{"formula": "charge-compensated Lu-doped tetragonal Hf0.5Zr0.5O2 (P42/nmc) with Lu on 6.25% of cation sites and vacancies on 1.56% of O sites", "case": "fully relaxed, single Hf15Zr15Lu2O63 SQS", "xc": "HSE06", "remark": "the same calculation in r2SCAN+rVV10 missed its lab check", "mean static relative permittivity at constant strain": 50.1, "lowest principal low-frequency permittivity at constant strain, electronic plus ionic": 20.2, "intermediate principal clamped static permittivity ε^S": 58.2, "maximum principal value of the clamped static dielectric tensor (constant strain)": 71.9}
{"formula": "Ge-doped rutile TiO2 (1 Ge replacing Ti in 8 formula units)", "case": "film orientation: (101), in-plane lattice: clamped to IrO2, space group: P-1, axes: ideal rutile cell, single domain, temperature: 0 K, fixed strain", "xc": "LDA", "remark": "the same calculation in r2SCAN+rVV10 missed its lab check; undoped rutile TiO2 comes out much too soft", "average static permittivity ⟨εs⟩": 136, "static dielectric constant εs normal to the film plane": 147, "static k-value in the a direction": 152, "total (electronic + ionic) dielectric constant along b": 113, "c-axis static κ": 143}
{"formula": "Sc/Nb co-doped tetragonal HfO2 (P42/nmc) with 6.25% Sc and 6.25% Nb on the cation sites", "case": "fully relaxed, single Hf28Sc2Nb2O64 SQS", "xc": "PBEsol", "remark": "the same calculation in r2SCAN+rVV10 missed its lab check; the tetragonal cell is distorted, and is tetragonal only on average; the cell is held, and may deform if free; linear only in small fields; functionals disagree widely", "mean static relative permittivity at constant strain": 48.6, "lowest principal low-frequency permittivity at constant strain, electronic plus ionic": 19.4, "intermediate principal clamped static permittivity ε^S": 55.5, "maximum principal value of the clamped static dielectric tensor (constant strain)": 70.8}
{"formula": "La/Nb co-doped tetragonal HfO2 (P42/nmc) with 6.25% La and 6.25% Nb on the cation sites", "case": "fully relaxed, single Hf28La2Nb2O64 SQS", "xc": "HSE06", "remark": "the same calculation in r2SCAN+rVV10 missed its lab check; the tetragonal cell is distorted, and is tetragonal only on average", "mean static relative permittivity at constant strain": 38.3, "lowest principal low-frequency permittivity at constant strain, electronic plus ionic": 21.1, "intermediate principal clamped static permittivity ε^S": 40.6, "maximum principal value of the clamped static dielectric tensor (constant strain)": 53.3}
{"formula": "monoclinic (P21/c) ZrO2 with Al on 3.12% of cation sites and F on 1.56% of anion sites", "case": "fully relaxed, single Zr31AlO63F SQS", "xc": "r2SCAN", "mean static relative permittivity at constant strain": 19.8, "lowest principal low-frequency permittivity at constant strain, electronic plus ionic": 16.4, "intermediate principal clamped static permittivity ε^S": 20.9, "maximum principal value of the clamped static dielectric tensor (constant strain)": 22.0}
{"formula": "tetragonal (P42/nmc) HfO2 with Nd on 6.25% of the cation sites and compensating vacancies on 1.56% of the O sites", "case": "clamped to the polar phase's (111) plane at +2% biaxial strain, in its own lowest orientation, one quasi-random Hf30Nd2O63 cell", "xc": "r2SCAN", "remark": "the same calculation in r2SCAN+rVV10 missed its lab check; the tetragonal cell is distorted, and is tetragonal only on average", "mean static relative permittivity at constant strain": 30.7, "static εzz at fixed strain, z along the film normal and the fourfold axis at about 55° to z": 24.5, "lowest principal low-frequency permittivity at constant strain, electronic plus ionic": 22.6, "intermediate principal clamped static permittivity ε^S": 27.1, "maximum principal value of the clamped static dielectric tensor (constant strain)": 42.6}
{"formula": "tetragonal (P42/nmc) HfO2 with Ca on 6.25% of the cation sites and Mo on 6.25% of the cation sites", "case": "stress-free, one quasi-random Hf28Ca2Mo2O64 cell", "xc": "LDA", "remark": "the same calculation in r2SCAN+rVV10 missed its lab check; the tetragonal cell is distorted, and is tetragonal only on average; the cell is held, and may deform if free", "mean static relative permittivity at constant strain": 29.0, "lowest principal low-frequency permittivity at constant strain, electronic plus ionic": 21.5, "intermediate principal clamped static permittivity ε^S": 29.4, "maximum principal value of the clamped static dielectric tensor (constant strain)": 36.2}
{"formula": "monoclinic (P21/c) ZrO2 with La on 6.25% and Ga on 6.25% of cation sites and compensating vacancies on 3.12% of O sites", "case": "fully relaxed, single Zr28La2Ga2O62 SQS", "xc": "LDA", "mean static relative permittivity at constant strain": 21.6, "lowest principal low-frequency permittivity at constant strain, electronic plus ionic": 18.1, "intermediate principal clamped static permittivity ε^S": 22.5, "maximum principal value of the clamped static dielectric tensor (constant strain)": 24.2}
{"formula": "monoclinic (P21/c) ZrO2 with Nb on 12.5% of cation sites and N on 6.25% of anion sites", "case": "fully relaxed, single Zr28Nb4O60N4 SQS", "xc": "LDA", "mean static relative permittivity at constant strain": 21.5, "lowest principal low-frequency permittivity at constant strain, electronic plus ionic": 17.1, "intermediate principal clamped static permittivity ε^S": 23.2, "maximum principal value of the clamped static dielectric tensor (constant strain)": 24.2}
{"formula": "TiO2 (anatase, 8 f.u.) with Lu on 1 of the Ti sites and F on 1 of the O sites", "case": "lowest arrangement found, stress-free, space group Cmm2, the ideal anatase cell's axes a ≤ b, single domain at 0 K and fixed strain", "xc": "r2SCAN+rVV10 with PBEsol's Born charges and ε∞", "remark": "this method missed its lab check; the cell is polar, so this may be a frozen ferroelectric's response", "average static permittivity ⟨εs⟩": 60.6, "static k-value in the a direction": 43.3, "total (electronic + ionic) dielectric constant along b": 116, "c-axis static κ": 22.7}
{"formula": "charge-compensated Al/Si co-doped polar orthorhombic Hf0.5Zr0.5O2 (Pca2_1) with Al on 12.5% and Si on 6.25% of cation sites and vacancies on 3.12% of O sites", "case": "fully relaxed, single Hf13Zr13Al4Si2O62 SQS", "xc": "LDA", "mean static relative permittivity at constant strain": 24.5, "ε11^S (static, a = long axis)": 20.2, "clamped static relative permittivity along b": 26.1, "static dielectric constant along the polar c axis at fixed strain": 27.2}
{"formula": "P21/c monoclinic phase of Hf0.25Zr0.75O2 with Ge dopants occupying 3.12% of cation sites", "case": "fully relaxed, single Zr24Hf7GeO64 SQS", "xc": "HSE06", "mean static relative permittivity at constant strain": 18.9, "lowest principal low-frequency permittivity at constant strain, electronic plus ionic": 16.1, "intermediate principal clamped static permittivity ε^S": 19.3, "maximum principal value of the clamped static dielectric tensor (constant strain)": 21.2}
{"formula": "rutile-type TiO2–GeO2 superlattice with (001) interfaces", "case": "1 and 3 cation planes in turn, stress-free, space group Cmmm, the ideal rutile cell's axes a ≤ b, single domain at 0 K and fixed strain", "xc": "r2SCAN+rVV10 with PBEsol's Born charges and ε∞", "remark": "this method missed its lab check; undoped rutile TiO2 comes out much too soft", "average static permittivity ⟨εs⟩": 22.2, "out-of-plane static relative permittivity": 18.1, "static k-value in the a direction": 24.2, "total (electronic + ionic) dielectric constant along b": 24.2, "c-axis static κ": 18.1}
{"formula": "Hf0.5Zr0.5O2 with the tetragonal P42/nmc structure", "case": "-1% biaxial strain relative to the polar phase's (011) plane, lowest-energy orientation for this phase, one Hf16Zr16O64 SQS cell", "xc": "r2SCAN", "remark": "the same calculation in r2SCAN+rVV10 missed its lab check; functionals disagree widely", "mean static relative permittivity at constant strain": 178.9, "static relative permittivity perpendicular to the film plane, strain held fixed, 4-fold axis lying in the plane": 459.7, "lowest principal low-frequency permittivity at constant strain, electronic plus ionic": 17.5, "intermediate principal clamped static permittivity ε^S": 59.4, "maximum principal value of the clamped static dielectric tensor (constant strain)": 459.7}
{"formula": "monoclinic (P21/c) Hf0.5Zr0.5O2 with La on 3.12% and Gd on 3.12% of cation sites and compensating vacancies on 1.56% of O sites", "case": "fully relaxed, single Hf15Zr15LaGdO63 SQS", "xc": "r2SCAN+rVV10", "mean static relative permittivity at constant strain": 18.9, "lowest principal low-frequency permittivity at constant strain, electronic plus ionic": 15.8, "intermediate principal clamped static permittivity ε^S": 20.0, "maximum principal value of the clamped static dielectric tensor (constant strain)": 21.0}
{"formula": "monoclinic (P21/c) Hf0.5Zr0.5O2 with Sc on 6.25% of the cation sites and compensating vacancies on 1.56% of the O sites", "case": "clamped to the polar phase's (111) plane at 0% biaxial strain, in its own lowest orientation, one quasi-random Hf15Zr15Sc2O63 cell", "xc": "r2SCAN+rVV10", "remark": "not checked against measurements; the monoclinic phase is strongly distorted", "mean static relative permittivity at constant strain": 25.1, "clamped out-of-plane static permittivity, long axis ≈55° and twofold axis ≈55° from the film normal, normal within its acute angle": 22.7, "mean high-frequency relative permittivity": 4.68, "lowest principal low-frequency permittivity at constant strain, electronic plus ionic": 16.5, "intermediate principal clamped static permittivity ε^S": 23.5, "maximum principal value of the clamped static dielectric tensor (constant strain)": 35.2}
{"formula": "monoclinic (P21/c) ZrO2", "case": "clamped to the polar phase's (101) plane at -1% biaxial strain, in its own lowest orientation", "xc": "PBEsol", "remark": "not checked against measurements; the monoclinic phase is strongly distorted", "mean static relative permittivity at constant strain": 33.7, "static permittivity normal to the film (at fixed strain, with its long axis at about 45° to the film's normal, its twofold axis in the film's plane and the normal within its acute angle)": 29.1, "mean high-frequency relative permittivity": 5.30, "lowest principal low-frequency permittivity at constant strain, electronic plus ionic": 18.3, "intermediate principal clamped static permittivity ε^S": 28.2, "maximum principal value of the clamped static dielectric tensor (constant strain)": 54.6}
{"formula": "P21/c HfO2 doped with 25% Zr on cation sites, the dopants filling adjacent cation planes in turn perpendicular to the b axis of the polar phase", "case": "fully relaxed Hf24Zr8O64 supercell", "xc": "HSE06", "mean static relative permittivity at constant strain": 17.5, "lowest principal low-frequency permittivity at constant strain, electronic plus ionic": 14.8, "intermediate principal clamped static permittivity ε^S": 18.0, "maximum principal value of the clamped static dielectric tensor (constant strain)": 19.8}
{"formula": "polar orthorhombic (Pca21) HfO2 with Mg on 6.25% of the cation sites and compensating vacancies on 3.12% of the O sites", "case": "(001) film, εxx = εyy = 0%, single SQS cell (Hf30Mg2O62)", "xc": "PBEsol", "remark": "not checked against measurements", "mean static relative permittivity at constant strain": 22.0, "out-of-plane static relative permittivity of the film, strain-clamped": 23.3, "mean high-frequency relative permittivity": 4.98, "ε11^S (static, a = long axis)": 19.4, "clamped static relative permittivity along b": 23.2, "static dielectric constant along the polar c axis at fixed strain": 23.3}
{"formula": "SrTiO3 (perovskite, 8 f.u. cell, 4 Ca in place of Sr)", "case": "one quasi-random cell, (110) film at -2% biaxial strain, space group Pm, pseudocubic axes a ≤ b, single domain at 0 K and fixed strain", "xc": "r2SCAN+rVV10 with PBEsol's Born charges and ε∞", "remark": "this method missed its lab check; the perovskite cell's tilts and polarity may come from its cation order; for one orientation of the dopants; the cell is polar, so this may be a frozen ferroelectric's response; omits the quantum motion that keeps real SrTiO3 non-polar", "average static permittivity ⟨εs⟩": 90.9, "static dielectric constant εs normal to the film plane": 99.1, "static k-value in the a direction": 143, "total (electronic + ionic) dielectric constant along b": 51.8, "c-axis static κ": 78.1}
{"formula": "monoclinic (P21/c) HfO2 with Gd on 6.25% and Si on 3.12% of cation sites and compensating vacancies on 1.56% of O sites", "case": "fully relaxed, single Hf29Gd2SiO63 SQS", "xc": "LDA", "mean static relative permittivity at constant strain": 17.5, "lowest principal low-frequency permittivity at constant strain, electronic plus ionic": 14.8, "intermediate principal clamped static permittivity ε^S": 17.7, "maximum principal value of the clamped static dielectric tensor (constant strain)": 20.1}
{"formula": "charge-compensated Ga-doped tetragonal Hf0.5Zr0.5O2 (P42/nmc) with Ga on 6.25% of cation sites and vacancies on 1.56% of O sites", "case": "+1% biaxial strain relative to the polar phase's (111) plane, lowest-energy orientation for this phase, one Hf15Zr15Ga2O63 SQS cell", "xc": "LDA", "remark": "the same calculation in r2SCAN+rVV10 missed its lab check; the tetragonal cell is distorted, and is tetragonal only on average", "mean static relative permittivity at constant strain": 35.0, "static εzz at fixed strain, z along the film normal and the fourfold axis at about 55° to z": 31.9, "lowest principal low-frequency permittivity at constant strain, electronic plus ionic": 20.3, "intermediate principal clamped static permittivity ε^S": 39.4, "maximum principal value of the clamped static dielectric tensor (constant strain)": 45.3}
{"formula": "charge-compensated Ni-doped tetragonal ZrO2 (P42/nmc) with Ni on 6.25% of cation sites and vacancies on 3.12% of O sites", "case": "fully relaxed, single Zr30Ni2O62 SQS", "xc": "PBEsol", "remark": "the same calculation in r2SCAN+rVV10 missed its lab check", "mean static relative permittivity at constant strain": 41.0, "lowest principal low-frequency permittivity at constant strain, electronic plus ionic": 21.5, "intermediate principal clamped static permittivity ε^S": 48.5, "maximum principal value of the clamped static dielectric tensor (constant strain)": 53.1}
{"formula": "NaCl-type MgO", "case": "(111) film clamped to the lattice of TiN, space group Fm-3m, pseudocubic axes a ≤ b ≤ c, single domain at 0 K and fixed strain", "xc": "PBEsol", "remark": "not checked against measurements; functionals give different space groups; r2SCAN+rVV10 misses the rise in permittivity seen in real (Be,Mg)O films", "average static permittivity ⟨εs⟩": 10.0, "static dielectric constant εs normal to the film plane": 10.0, "static k-value in the a direction": 10.0, "total (electronic + ionic) dielectric constant along b": 10.0, "c-axis static κ": 10.0}